Calculations on orthorhombic Cd3CaO4 (space group Cmmm) with DFT (r2SCAN) yield a volume of 13.3 Å³/atom.
With hybrid DFT (HSE06), we obtain for tetragonal Y4InS3 (space group I4/mmm) an elastic constant C33 of 195.0 GPa, an elastic constant C44 of 33.88 GPa, a Poisson's ratio (Hill average) of 0.241, a longitudinal speed of sound in a polycrystal of 5.347 km/s, a transverse speed of sound in a polycrystal of 3.122 km/s and an elastic Debye temperature of 360.9 K.
Calculations on rhombohedral Cr3GaHfSe8 (space group R3m) (FM configuration) with DFT (LDA) yield a largest spin moment on one atom of 2.646 μB.
Calculations on tetragonal Ba2AgAu4Sb3 (space group P-4m2) with optB88-vdW yield a density of states within about 0.2 eV of the Fermi level of 0.289 states/eV per atom.
With revM11, we obtain for SrZrO3 (space group Cmcm) (at 2.5 GPa) a calculated smallest direct gap of 10.91 eV.
With hybrid DFT (HSE06), we obtain for rhombohedral NaLi5Se6 (space group R32) a calculated band gap of 0.00 eV.
With PET-OMat-S (machine-learned potential), we obtain for CoIn2 (space group Fm-3m) (on the lattice of PdIn2) a bulk modulus of 42 GPa.
With DFT (r2SCAN), we obtain for tetragonal Ag2CuSiO4 (space group I-4) a net magnetic moment of 0.12 μB/atom.